DFT results

Rh on Ti's site in tetragonal SrTiO3 (I4/mcm) (charge +1, spin 1, about C1 symmetry, nucleus: Rh with 6 O at 1.86 to 1.99 Å, part of the defect and with the most spin) was studied in HSE06 (remark: transition-metal guests' couplings missed their lab check; some of the distortion may be the host's own; the orbital term is left out, and may be large), where its isotropic ¹⁰³Rh hyperfine coupling a equals 36.9 MHz and its axial ¹⁰³Rh hyperfine coupling b (A∥ = a + 2b) equals -10.7 MHz.

the reaction N(CH3)2* → CH3NCH2* + H* on Al-terminated Al3Ta(110) precovered with 17.2 Al per nm² (1.4 nm² cell) was studied in optB88-vdW//rev-vdW-DF2 (remark: not checked against measurements; the surface itself rearranges), where its reaction energy (each species adsorbed separately) equals 0.70 eV.